Computed values

Task: estimate the MACE-MPA-0 (machine-learned potential) result for ZnCd₃Sn₂O₈ (Pm, no. 6) (remark: doubtful: the cell and its end members may not have kept one structure).
Answer: energy of mixing from Cd2SnO4 and Zn2SnO4 in the Pbam structure 25.65 meV/atom